First-principles data

[Boltzmann equation in PET-MAD, on a structure that the potential relaxed and DFT didn't] MgSiN2 (Pna21), temperature: 300: coherence (tunnelling) conductivity normalised to total κ_L at room temperature (BTE, MLIP force constants) = 0.66 %, 4-phonon scattering normalised by total scattering for heat-transporting modes at room temperature (phonon Boltzmann equation, MLFF) = 2.2 %, phonon mean-free-path at a normalised accumulated thermal conductivity of 0.5 at room temperature (Peierls–Boltzmann equation, ML interatomic potential) = 180.5 nm, lattice contribution to the a-axis thermal conductivity at room temperature (MLFF + BTE) = 47.61 W/m·K, κ_L along b at room temperature (BTE, MLIP) = 51.24 W/m·K, κ_L along c at room temperature (MLIP-BTE) = 51.47 W/m·K